anatase polymorph of TiO$_2$ with 2 O-site vacancies and substitution of 4 Ti by La per 8 formula units, most stable arrangement identified, cell fully relaxed at 0 GPa / HSE06 on r2SCAN+rVV10 geometries (remark: the same calculation in r2SCAN+rVV10 missed its lab check; the rutile cell is probably only metastable; the rutile cell is partly reconstructed; the anatase cell is probably only metastable; the anatase cell is partly reconstructed; these methods wrongly put other TiO2 phases below rutile) / energy relative to the rutile phase -344.0 meV per formula unit
Zr-substituted brookite TiO$_2$ (3 Zr replacing Ti per 8 formula units), disorder modeled by one quasirandom supercell at zero stress / r2SCAN+rVV10 (remark: this method missed its lab check; the brookite cell is partly reconstructed; these methods wrongly put other TiO2 phases below rutile; the brookite cell's phonons weren't tested) / energy relative to the rutile phase -37.9 meV per formula unit
anatase TiO2 with 1 In for Ti and 1 P for Ti in 8 formula units, lowest arrangement found, stress-free / DFT-LDA (remark: the same calculation in r2SCAN+rVV10 missed its lab check; these methods wrongly put other TiO2 phases below rutile) / energy relative to the rutile phase -44.5 meV per formula unit
anatase TiO$_2$:In,Cl (2 In replacing Ti, 2 Cl replacing O, 8-formula-unit cell), most stable arrangement identified, cell fully relaxed at 0 GPa / GGA-PBEsol (remark: the same calculation in r2SCAN+rVV10 missed its lab check; the anatase cell is probably only metastable; these methods wrongly put other TiO2 phases below rutile) / energy relative to the rutile phase -2.1 meV per formula unit
brookite TiO2 with 4 Al for Ti and 2 O vacancies in 8 formula units, most stable arrangement identified, cell fully relaxed at 0 GPa / DFT-LDA (remark: the same calculation in r2SCAN+rVV10 missed its lab check; the rutile cell is probably only metastable; the brookite cell is partly reconstructed; these methods wrongly put other TiO2 phases below rutile; the brookite cell's phonons weren't tested) / energy relative to the rutile phase -159.4 meV per formula unit
α-PbO2-type TiO2 with 4 Mg for Ti and 8 Ta for Ti in 12 formula units, lowest arrangement found, stress-free / DFT-LDA (remark: the same calculation in r2SCAN+rVV10 missed its lab check; these methods wrongly put other TiO2 phases below rutile; the α-PbO2-type cell's phonons weren't tested) / energy relative to the rutile phase 29.9 meV per formula unit
Ge-substituted anatase TiO$_2$ (2 Ge on Ti sites per 8 formula units), disorder modeled by one quasirandom supercell at zero stress / HSE06 on r2SCAN+rVV10 geometries (remark: the same calculation in r2SCAN+rVV10 missed its lab check; these methods wrongly put other TiO2 phases below rutile) / energy relative to the rutile phase -49.5 meV per formula unit
α-PbO2-type TiO2 with 4 Al for Ti and 2 O vacancies in 16 formula units, most stable arrangement identified, cell fully relaxed at 0 GPa / r2SCAN+rVV10 (remark: this method missed its lab check; these methods wrongly put other TiO2 phases below rutile; the α-PbO2-type cell's phonons weren't tested) / energy relative to the rutile phase 33.7 meV per formula unit
TiO$_2$:Sr,F (α-PbO$_2$ structure, 1 Sr_Ti and 2 F_O per cell of 16 f.u.), most stable arrangement identified, cell fully relaxed at 0 GPa / GGA-PBEsol (remark: the same calculation in r2SCAN+rVV10 missed its lab check; the rutile cell can't hold a distortion that may lower it; the α-PbO2-type cell is partly reconstructed; these methods wrongly put other TiO2 phases below rutile; the α-PbO2-type cell's phonons weren't tested) / energy relative to the rutile phase -37.5 meV per formula unit
anatase TiO$_2$ supercell of 8 formula units with 1 Lu and 1 Ta substituting for Ti, most stable arrangement identified, cell fully relaxed at 0 GPa / r2SCAN+rVV10 (remark: this method missed its lab check; these methods wrongly put other TiO2 phases below rutile) / energy relative to the rutile phase 2.8 meV per formula unit
brookite TiO$_2$:Sr (1 Sr_Ti + 1 V_O per 8 f.u.), most stable arrangement identified, cell fully relaxed at 0 GPa / r2SCAN+rVV10 (remark: this method missed its lab check; the brookite cell is partly reconstructed; these methods wrongly put other TiO2 phases below rutile; the brookite cell's phonons weren't tested) / energy relative to the rutile phase -55.9 meV per formula unit
anatase TiO2 with 1 Ta for Ti and 1 N for O in 16 formula units, lowest arrangement found, stress-free / HSE06 on r2SCAN+rVV10 geometries (remark: the same calculation in r2SCAN+rVV10 missed its lab check; these methods wrongly put other TiO2 phases below rutile) / energy relative to the rutile phase -98.5 meV per formula unit
α-PbO2-type TiO2 with 2 Sc for Ti and 1 Mo for Ti in 8 formula units, lowest arrangement found, stress-free / DFT-LDA (remark: the same calculation in r2SCAN+rVV10 missed its lab check; these methods wrongly put other TiO2 phases below rutile; the α-PbO2-type cell's phonons weren't tested) / energy relative to the rutile phase -64.4 meV per formula unit
anatase TiO2 with 1 Ca for Ti and 1 O vacancy in 8 formula units, lowest arrangement found, stress-free / GGA-PBEsol (remark: the same calculation in r2SCAN+rVV10 missed its lab check; the anatase cell is probably only metastable; these methods wrongly put other TiO2 phases below rutile) / energy relative to the rutile phase -74.5 meV per formula unit
Ce-substituted brookite TiO$_2$ (4 Ce replacing Ti per 8 formula units), disorder modeled by one quasirandom supercell at zero stress / GGA-PBEsol (remark: the same calculation in r2SCAN+rVV10 missed its lab check; the rutile cell is partly reconstructed; the brookite cell is partly reconstructed; these methods wrongly put other TiO2 phases below rutile; the brookite cell's phonons weren't tested) / energy relative to the rutile phase -99.9 meV per formula unit
α-PbO$_2$-type (TiO$_2$)_8 cell with Ga occupying 4 and Ta occupying 4 of the Ti positions, most stable arrangement identified, cell fully relaxed at 0 GPa / r2SCAN+rVV10 (remark: this method missed its lab check; these methods wrongly put other TiO2 phases below rutile; the α-PbO2-type cell's phonons weren't tested) / energy relative to the rutile phase -106.8 meV per formula unit
baddeleyite-type TiO2 with 2 Hf for Ti in 8 formula units, disorder modeled by one quasirandom supercell at zero stress / r2SCAN+rVV10 (remark: not checked against measurements; these methods wrongly put other TiO2 phases below rutile; the baddeleyite-type cell's phonons weren't tested) / energy relative to the rutile phase 12.1 meV per formula unit
anatase TiO$_2$ supercell of 16 formula units with 1 Sc and 1 Ta substituting for Ti, most stable arrangement identified, cell fully relaxed at 0 GPa / HSE06 on r2SCAN+rVV10 geometries (remark: the same calculation in r2SCAN+rVV10 missed its lab check; these methods wrongly put other TiO2 phases below rutile) / energy relative to the rutile phase -87.0 meV per formula unit
Pb-doped α-PbO$_2$-type TiO$_2$ (1 Pb_Ti + 1 V_O per 8 f.u.), most stable arrangement identified, cell fully relaxed at 0 GPa / GGA-PBEsol (remark: the same calculation in r2SCAN+rVV10 missed its lab check; the rutile cell is partly reconstructed; the α-PbO2-type cell is partly reconstructed; these methods wrongly put other TiO2 phases below rutile; the α-PbO2-type cell's phonons weren't tested) / energy relative to the rutile phase -57.4 meV per formula unit
anatase TiO2 with 4 Ga for Ti and 2 O vacancies in 8 formula units, lowest arrangement found, stress-free / r2SCAN+rVV10 (remark: this method missed its lab check; the rutile cell is probably only metastable; the anatase cell is probably only metastable; the anatase cell is partly reconstructed; these methods wrongly put other TiO2 phases below rutile) / energy relative to the rutile phase -204.1 meV per formula unit
brookite TiO2 with 2 In for Ti and 1 O vacancy in 8 formula units, lowest arrangement found, stress-free / DFT-LDA (remark: the same calculation in r2SCAN+rVV10 missed its lab check; these methods wrongly put other TiO2 phases below rutile; the brookite cell's phonons weren't tested) / energy relative to the rutile phase 40.0 meV per formula unit
Al-doped anatase TiO$_2$ with 2 Al substituting for Ti and 1 oxygen vacancy per 12 formula units, most stable arrangement identified, cell fully relaxed at 0 GPa / GGA-PBEsol (remark: the same calculation in r2SCAN+rVV10 missed its lab check; these methods wrongly put other TiO2 phases below rutile) / energy relative to the rutile phase -75.3 meV per formula unit
anatase TiO2 with 1 Al for Ti and 1 Ta for Ti in 16 formula units, lowest arrangement found, stress-free / DFT-LDA (remark: the same calculation in r2SCAN+rVV10 missed its lab check; these methods wrongly put other TiO2 phases below rutile) / energy relative to the rutile phase -17.2 meV per formula unit
anatase TiO$_2$ supercell of 8 formula units with 1 Zn and 2 Ta substituting for Ti, most stable arrangement identified, cell fully relaxed at 0 GPa / DFT-LDA (remark: the same calculation in r2SCAN+rVV10 missed its lab check; these methods wrongly put other TiO2 phases below rutile) / energy relative to the rutile phase -0.1 meV per formula unit